Compound & Symmetry & Case & Functional & Result \\
\hline
orthorhombic CoGa$_{5}$Ir$_{6}$ & Immm, orthorhombic & - & r2SCAN meta-GGA & density of states within about 0.4 eV of the Fermi level 0.206 states/eV per atom; spin polarisation near the Fermi level 0.87 %; largest spin moment on one atom 2.029 μB \\
monoclinic Sb$_{2}$Sc$_{3}$Te & C2/m, monoclinic & point defect Sn$_{\mathrm{Sb}}$, 1 in every 10 substituted & HSEsol & density of states within about 0.4 eV of the Fermi level 0.270 states/eV per atom \\
orthorhombic CrIr$_{5}$Zn$_{3}$ & Imm2, orthorhombic & - & DFT-LDA & density of states within about 0.4 eV of the Fermi level 0.779 states/eV per atom; spin polarisation near the Fermi level 18.83 %; largest spin moment on one atom 1.467 μB \\
Pt2Si & P31m & Sc substituting for Pt (11-fold site), 1 in 18 & r2SCAN meta-GGA & density of states within about 0.4 eV of the Fermi level 0.202 states/eV per atom \\
trigonal Cu$_{2}$GaMg$_{3}$Y$_{3}$ & P31m, trigonal & point defect Ga$_{\mathrm{Y}}^{×}$, 27 atoms/cell & DFT-LDA & density of states within about 0.4 eV of the Fermi level 0.687 states/eV per atom \\
tetragonal AuPSr & I$\bar{4}$m2, tetragonal & - & vdW-DF2 & density of states within about 0.4 eV of the Fermi level 0.207 states/eV per atom \\
rhombohedral ordered ScHf$_{0.75}$Zr$_{0.25}$N$_{2}$ & R$\bar{3}$m, rhombohedral & point defect C$_{\mathrm{N}}$ (next to 2 Hf, 3 Sc and 1 Zr), 1 in every 16 substituted & DFT (PBEsol) & density of states within about 0.4 eV of the Fermi level 0.210 states/eV per atom \\
orthorhombic Ca$_{2}$LaRh & Cmcm, orthorhombic & - & optB88-vdW & density of states within about 0.4 eV of the Fermi level 0.770 states/eV per atom \\